crystal & system & method & remark & anharmonic wavenumber (Morse estimate) [cm-1] \\
\hline
amorphous InGaZnO$_4$ with 6.9 OH/nm² & band of the O-H stretch of weakly hydrogen-bonded OH bonded to Ga (one mode per cell) at the reacting site before the step O-H* + Si(OEt)4 → O-Si(OEt)3* + EtOH, 1.2 nm² cell & r2SCAN+rVV10 & such values missed their lab check in r2SCAN+rVV10; one small patch, and a learned potential made the glass; rough for a hydrogen-bonded group & 3491 \\
α-cristobalite SiO2(101) with 4.9 single silanols per nm² & band of the O-H stretch of weakly hydrogen-bonded OH bonded to Si (the lower in wavenumber of 2 such; 2 modes per cell) at the reacting site before the step Mo(CO)6 → Mo(CO)5* + CO, 1.6 nm² cell & r2SCAN+rVV10 & such values missed their lab check in r2SCAN+rVV10; rough for a hydrogen-bonded group & 3499 \\
NH$_2$/NH-terminated β-Si$_3$N$_4$(0001) (6.0 NH$_2$ nm⁻², 6.0 NH nm⁻²) & band of the N-H stretch of hydrogen-bonded NH bonded to two Si (the lower in wavenumber of 2 such; one mode per cell) at the reacting site after the step N-H* + SiCl4 → N-SiCl3* + HCl, 1.5 nm² cell & r2SCAN+rVV10 & such values missed their lab check in r2SCAN+rVV10; the product may have lower forms; rough for a hydrogen-bonded group & 2740 \\